Calculated properties

revPBE0 gives RbFeO6I (space group P312) (at 20 GPa) a net spin moment of 0.22 μB per atom.